DFT (LDA) predicts that SBr [Aea2] (at 2 GPa) (remark: doubtful: it relaxed to a cell whose proportions differ from the given one's by over 8%) has a lowest optical phonon frequency at Γ (imaginary shown as negative) of 41.86 cm-1.
N12 predicts that Cd3Hg2S4Te [Imm2, #44] has a lowest optical phonon frequency at Γ (imaginary shown as negative) of 27.09 cm-1.
PET-OMat-S (machine-learned potential) predicts that the Pd-Sn compound Pd5Sn [C2/m, #12] has a lowest optical phonon frequency at Γ (imaginary shown as negative) of 96.04 cm-1.
r2SCAN+D4 predicts that Zn3PI3 [Pm] (-3.6% uniaxial strain along [100]) has a lowest optical phonon frequency at Γ (imaginary shown as negative) of 37.48 cm-1, an average high-frequency dielectric constant of 5.516 and a long-wavelength index of refraction (isotropic average) of 2.349.
DFT-PBEsol gives Zn2Cd4SeTe5 [P3m1] (+1.5% biaxial strain in the (0001) plane) a lowest optical phonon frequency at Γ (imaginary shown as negative) of 20.64 cm-1.
hybrid DFT (HSE06) predicts that the beryllium mercury zinc sulfide BeHgZn3S5 [R3m, #160] has a lowest optical phonon frequency at Γ (imaginary shown as negative) of 30.04 cm-1.
DFT-PBEsol predicts that AlBP2 [P3m1, #156] has a lowest optical phonon frequency at Γ (imaginary shown as negative) of 73.76 cm-1.
HISS predicts that the tantalum germanide TaGe [I41md, #109] (lattice parameters set to TaP values) has a lowest optical phonon frequency at Γ (imaginary shown as negative) of 104.8 cm-1.
DFT-PBEsol predicts that the yttrium copper phosphide YCu3P [I4mm, #107] has a lowest optical phonon frequency at Γ (imaginary shown as negative) of 121.6 cm-1, an ab-plane electron-phonon resistivity at 300 K of 16.01 μΩ cm, a phonon resistivity ρ_ph parallel to c at T = 300 K of 11.67 μΩ cm, an electron-phonon coupling constant λ of 0.286 and an electron MFP at 300 K of 9.286 nm.
PET-OMAD-S (machine-learned potential) gives the Ba-In-Bi compound BaIn4Bi2 [C2/m, #12] (remark: doubtful: it relaxed to a cell whose proportions differ from the given one's by over 8%) a lowest optical phonon frequency at Γ (imaginary shown as negative) of 32.28 cm-1.
DFT (r2SCAN) predicts that Cs3KAu2AsP [Pm] has a lowest optical phonon frequency at Γ (imaginary shown as negative) of 33.18 cm-1.
DFT-PBEsol gives ScAlN2 [P-4m2] (at 3 GPa) a lowest optical phonon frequency at Γ (imaginary shown as negative) of 267.9 cm-1, an average lattice thermal conductivity at 300 K of 85.68 W m⁻¹ K⁻¹, a 300 K lattice thermal conductivity (LTC) transverse to the c axis of 100.5 W m⁻¹ K⁻¹, a κ_ph ∥ c at 300 K of 56.00 W m⁻¹ K⁻¹ and an isotopically pure lattice thermal conductivity κ_pure at 300 K, averaged over x, y and z of 85.75 W m⁻¹ K⁻¹.
PET-OMAD-S (machine-learned potential) gives the Pd-Mg-Cu compound Pd2MgCu3 [P4/mmm, #123] a lowest optical phonon frequency at Γ (imaginary shown as negative) of 100.2 cm-1.
rVV10 predicts that In2PbGeTe2 [Cm, #8] (biaxially strained by +3% in the (001) plane) has a lowest optical phonon frequency at Γ (imaginary shown as negative) of 24.31 cm-1.
r2SCAN+D3(BJ) gives BTe [Fmm2] a lowest optical phonon frequency at Γ (imaginary shown as negative) of 86.51 cm-1.
r2SCAN+D3(BJ) gives Bi3SbSe2Te4 [R3m, #160] (ε = +1.5% along [1-100], all other strain components zero) a lowest optical phonon frequency at Γ (imaginary shown as negative) of 14.01 cm-1.